{"compound": "InTiO3", "space_group": "R3c", "method": "r2SCAN meta-GGA", "remark": "doubtful: it includes the strain energy of another functional's geometry", "mixing energy relative to Ti2O3 and In2O3 in the R-3c structure [meV atom⁻¹]": 124.8}